{"compound": "Sc₃Y₃P₂As₃Sb", "space_group": "Cm", "method": "HSE12s", "calculated bandgap [eV]": 0.00}
{"compound": "ZrO2", "space_group": "Pca21", "system": "+4.5% shear strain between [010] and [100]", "method": "rigid-ion Morse (force field)", "elastic strain energy [meV atom⁻¹]": 12.01, "σ_shear [GPa]": 7.423}
{"compound": "Pb₃Ge₅Se₂Te₆", "space_group": "Cm", "system": "+0.5% uniaxial strain along [100]", "method": "LAK", "conduction-band effective mass [m_e]": 0.42}
{"compound": "SnLi₂GeSe₄", "space_group": "I-42m", "method": "AM05", "ΔE_f [eV per atom]": -0.66}
{"compound": "CrTi₃CN", "space_group": "Amm2", "method": "vdW-DF2", "magnetic moment per atom [μB per atom]": 0.05}
{"compound": "oxammite (C₂H₁₀N₂O₅)", "system": "at 8 GPa", "method": "r2SCAN+D3(BJ)", "calculated min. direct gap [eV]": 3.581}
{"compound": "Sn₂Rb₂O₃", "space_group": "R-3m", "system": "+3.6% shear strain between [1-100] and [0001]", "method": "PBEsol", "remark": "doubtful", "lowest q = 0 optical phonon frequency ν_opt (minus sign if imaginary) [1/cm]": 32.73, "direction-averaged optical dielectric constant": 5.258, "n_avg (long-wavelength limit, mean over directions)": 2.293}
{"compound": "MgSr₂BaTe₄", "space_group": "Imma", "method": "PBEsol", "conduction-band effective mass [m_e]": 0.17}
{"compound": "inverse Heusler CoFe₂Ge", "system": "+1% biaxial strain in the (110) plane", "method": "r²SCAN", "N(E) within ~0.2 eV of E_F [states/eV per atom]": 0.703, "mean carrier speed at the Fermi energy [10⁵ m/s]": 3.576, "spin polarization near the Fermi level [%]": -42.78, "highest spin magnetic moment among all atomic sites [μ_B]": 2.830, "elastic strain energy [meV atom⁻¹]": 3.017, "average in-plane stress (tensile positive) [GPa]": 3.536}
{"compound": "PtMo₂W", "space_group": "Amm2", "method": "BEEF-vdW", "N(E) within ~0.2 eV of E_F [states/eV per atom]": 0.862}
{"compound": "Ni₂Te₃", "space_group": "R-3", "method": "PBEsol", "C33 [GPa]": 104.5, "C44 [GPa]": 33.52, "Poisson's ratio (Voigt–Reuss–Hill average)": 0.314, "longitudinal wave speed c_L in a polycrystal [km s⁻¹]": 3.957, "polycrystalline transverse sound velocity [km s⁻¹]": 2.060, "Θ_D (elastic) [K]": 251.3}
{"compound": "Cu₂Ni₉Fe", "space_group": "P4/mmm", "system": "+2.4% uniaxial strain along [001]", "method": "mTASK", "magnetic moment per atom [μB per atom]": 0.78}
{"compound": "TaZrHfS₆", "system": "ultrathin sheet, +2.4% biaxial strain in its plane", "method": "r²SCAN", "N(E) within ~0.2 eV of E_F [states/eV per atom]": 0.404, "elastic strain energy [meV atom⁻¹]": 13.35, "mean in-plane 2D stress (positive = tensile) [N/m]": 2.328}
{"compound": "Al₂CoTeO₈", "space_group": "Cmmm", "method": "r²SCAN", "highest spin magnetic moment among all atomic sites [μ_B]": 0.647}
{"compound": "Cu2GeSSe2", "space_group": "Cmc21", "method": "r²SCAN", "ΔE_f [eV per atom]": -0.32}
{"compound": "LiMgCu12Al2", "space_group": "Imm2", "system": "-0.8% biaxial strain in the (010) plane", "method": "PBEsol", "N(E) within ~0.4 eV of E_F [states/eV per atom]": 0.268, "elastic strain energy [meV atom⁻¹]": 1.448, "average in-plane stress (tensile positive) [GPa]": -2.361}